Computed values

Crystal	Space group	Functional	Length of lattice vector a [Å]	Mass density [g/cm3]	Average nearest-neighbour interatomic distance [Å]	experimental value
Ba2LaNbO6	Fm-3m	PBEsol	8.641	6.202	2.236	a = 8.592 Å (cubic)